PET-MAD-S 1.6+D3(BJ) (machine-learned potential) run on ZnI2 (P-3m1, trigonal) finished: lowest zone-center optical phonon frequency (negative if imaginary) = 57.64 cm-1
r2SCAN+rVV10 run on Au3Ti2Mg (P4/mmm, tetragonal) finished: average volume per atom = 17 Å³/atom
MGGAC run on ScInW2O8 (P-3m1) (remark: doubtful) finished: direction-averaged hole mass mh (harmonic mean) = 4.463 m₀
r2SCAN+rVV10 run on RuRhAl (Cmcm) finished: formation energy = -0.2 eV/atom
PBE0 run on InCdPSe (R3m, rhombohedral) finished: calculated minimum direct band gap = 1.804 eV
MACE-MPA-0 (machine-learned potential) run on CuTe (R3m, rhombohedral) (remark: without LO-TO splitting) finished: highest-frequency Γ mode without LO–TO splitting = 152 cm-1
MACE-MPA-0 (machine-learned potential) run on RuNiSrGe2 (I-4m2, tetragonal) (remark: without LO-TO splitting) finished: highest-frequency Γ mode without LO–TO splitting = 234 cm-1
r2SCAN meta-GGA run on ordered Ba0.5Ca0.5Ge2S5 (P1, triclinic) finished: effective mass of electrons = 0.45 m₀
DFT (PBEsol) run on Al2CO (R-3m, rhombohedral), ε_biax = +3% in the (11-20) plane, all other strains zero finished: calculated band gap = 0.3 eV
DFT (PBEsol) run on Cd4SO3 (Cm, monoclinic) finished: crystal density = 6.126 g/cm³, average distance from each atom to its closest neighbor = 2.231 Å, lattice constant a = 13.33 Å, unit-cell parameter b = 3.788 Å, length of lattice vector c = 6.305 Å, conventional unit cell angle β = 115.6 °
DFT (PBEsol) run on CrNb6 (C2/m, monoclinic), +0.5% strain applied along the [100] axis finished: average volume per atom = 17 Å³/atom
r2SCAN meta-GGA run on Hg4Cd2STe5 (P3m1, trigonal), +1.5% strain applied along the [1-100] axis finished: average volume per atom = 34 Å³/atom
AM05 run on CdSbO2I (P21/m) finished: bulk modulus B = 61 GPa
r2SCAN meta-GGA run on Tl2CaBr4 (C2/m, monoclinic) finished: polycrystalline transverse sound velocity = 1.237 km/s, Debye temperature from elastic constants = 125.2 K
HSE06 hybrid DFT run on ordered MgScMo0.5W0.5O4 (C2/m, monoclinic), under 10 GPa pressure (remark: not the ground state) finished: lowest zone-center optical phonon frequency (negative if imaginary) = -255.8 cm-1
vdW-DF run on Al3Ni2Nb (P4/mmm, tetragonal) finished: calculated band gap = 0.0 eV